First-principles data

DFT (r2SCAN) predicts that the Bi2GaO5 (001) surface [C2/c] has a work function of 5.64 eV.
r2SCAN+rVV10 predicts that TlIn4 [I4/m] has a volume of 26.4 Å³ per atom.
r2SCAN+rVV10 gives the (201) surface of dry ice (carbon dioxide) a surface energy of 0.15 J/m².
r2SCAN+rVV10 predicts that Cs2GeSbOS3I [P2_1] has a magnetic moment of 0.00 μB per atom.
DFT-PBEsol predicts that Na3Ca5Bi6 [R3] has a magnetic moment of 0.00 μB per atom.
r2SCAN+U gives Ni(ClO3)2 [P21/c] a largest atomic moment of 1.72 μB, a magnetisation of 0.20 T and a lead of parallel spins over the best other order of 1 meV per magnetic atom.
r2SCAN+rVV10 predicts that the CsNa7Br2 (105) surface [P4/mmm] has a work function of 2.55 eV.
anisotropic Eliashberg theory in r2SCAN gives NiAs-type AlP [P63/mmc] a superconducting temperature by anisotropic Eliashberg theory in r2SCAN, with any correction for spin-orbit coupling of 0.0 K.
r2SCAN0 predicts that Cs4Al2O4(O2) [C2/m] has a static dielectric constant of 7.4.
r2SCAN+U predicts that KNiO2 [C2/m] (remark: the magnetic order is undecided) has a largest atomic moment of 0.83 μB, a magnetisation of 0.17 T and a lead of parallel spins over the best other order of -0.2 meV per magnetic atom.
r2SCAN+rVV10 predicts that Sr2BiI [R-3m] (temperature: 300) has a lattice thermal conductivity along c at 300 K by the Boltzmann equation in r2SCAN of 0.87 W/(m K).
isotropic Eliashberg theory in r2SCAN predicts that TaMo2S6 [Cmcm] has a superconducting temperature by isotropic Eliashberg theory in r2SCAN of 0.9 K.
phonons at Γ and the response to a field (r2SCAN) predicts that AgCu2Sc3Se6 [C2/m] has a static permittivity, as AMSET was given it of 20.3 and a polar phonon's effective energy of 28 meV.
DFT (r2SCAN) gives HfTi3N [Pmn2_1] a spin polarisation of the current, negative for the minority spin of 0.00 %, a lowest plasma frequency of any direction of 1.22 eV, a highest plasma frequency of any direction of 2.37 eV, a resistivity times mean free path of 29.2 10⁻¹⁶ Ω m², a resistivity times mean free path, along the best axis of 20.8 10⁻¹⁶ Ω m² and a resistivity times mean free path, along the worst axis of 57.2 10⁻¹⁶ Ω m².
DFT (r2SCAN) predicts that Li4B3C5 [P-6m2] has a magnetic moment of 0.00 μB per atom.
DFT (r2SCAN) gives BaNb3S6 [P-62m] a root-mean-square Fermi velocity of 3.29 10⁵ m/s, a plasma frequency along a of 2.40 eV, a plasma frequency along b of 2.40 eV and a plasma frequency along c of 0.54 eV.
r2SCAN+rVV10 predicts that IrAsSe [Pca2_1] (NSP calculation) has a bulk modulus of 173 GPa.
r2SCAN+rVV10 predicts that Pd3Te4 [R-3m] has a volume of 23.3 Å³ per atom.
anisotropic Eliashberg theory in r2SCAN predicts that V5ReSi2 [P-4m2] has a superconducting temperature by anisotropic Eliashberg theory in r2SCAN of 0.0 K.
r2SCAN+rVV10 predicts that perfluoroethane [R-3] has a formation energy of -1.84 eV per atom.
hybrid DFT (HSE06) predicts that Mg2HgTe3 [I-4m2] has a complexity factor of the electrons in HSE06 of 0.9, an electron mass in HSE06, in the lightest direction of 0.15 mₑ, an electron mass in HSE06, in the heaviest direction of 0.16 mₑ, a least vertical distance from the electrons' band to the next, near its edge, in HSE06 of 1.6 eV, an assured complexity factor of the electrons in HSE06 of 0.9 and an assured density-of-states mass of the electrons in HSE06 of 0.15 mₑ.
r2SCANh predicts that tetragonal silver thiogallate has a magnetic moment of 0.00 μB per atom.
DFT (r2SCAN) predicts that In2PS [P-6m2] has a volume of 21.6 Å³ per atom.
DFT (r2SCAN) predicts that Si15C12N4 [I-43m] has a calculated band gap of 2.26 eV.
DFT (r2SCAN) gives Cs3AgAu3 [Cmcm] a width of the hyperbolic range of photon energy of 0.11 eV, a chroma C* of 4, a lightness L* of 64, a redness a* of 0.00, a yellowness b* of 4 and a least plasma energy over polarisations of 1.26 eV.
r2SCAN+rVV10 predicts that the Be2SiAs2Te (116) surface [I-4m2] has a surface energy of 0.92 J/m².
DFT (r2SCAN) predicts that BaAu2SiS4 [I222] has a volume of 24.8 Å³ per atom.
When CuGaSe2 (chalcopyrite, I-42d) is measured, the band gap is 1.73 eV (low temperature), the band gap is 1.68 eV and the density is 5.56 g/cm³. hybrid DFT (HSE06) gives CuGaSe2 [P-4m2] a calculated least direct gap of 0.95 eV, a calculated band gap with spin-orbit coupling of 0.87 eV, a density of 5.47 g/cm³ and an energy above competing phases of 13 meV/atom.
DFT (r2SCAN) predicts that Nb8W6O7 [P4/mmm] has a magnetic moment of 0.00 μB per atom.
phonons alone in r2SCAN, at 300 K gives ZrBeSi [P6_3/mmc] (spin-orbit: if heavy) a phonon-limited resistivity at 300 K in r2SCAN, with any correction for spin-orbit coupling of 14.67 μΩ cm and a mean free path of electrons at 300 K in r2SCAN, with any correction for spin-orbit coupling of 30.8 nm.
Boltzmann equation in PET-MAD, on a structure that the potential relaxed and DFT didn't gives MgNb2O4 [Pmma] (temperature: 300) a mean lattice thermal conductivity at 300 K by the Boltzmann equation in a learned potential of 22.85 W/(m K), a lattice thermal conductivity in its best direction at 300 K by the Boltzmann equation in a learned potential of 33.26 W/(m K), a lattice thermal conductivity in its worst direction at 300 K by the Boltzmann equation in a learned potential of 7.34 W/(m K), a ratio of the best direction's lattice thermal conductivity to the worst's at 300 K by the Boltzmann equation in a learned potential of 4.53, a mean lattice thermal conductivity with one isotope of each element at 300 K by the Boltzmann equation in a learned potential of 23.14 W/(m K) and a mean width of the phonons, as a share of their frequency, at 300 K by the Boltzmann equation in a learned potential of 0.79 %.
hybrid DFT (HSE06) gives BiNb3O9 [Pc] a calculated band gap of 4.10 eV.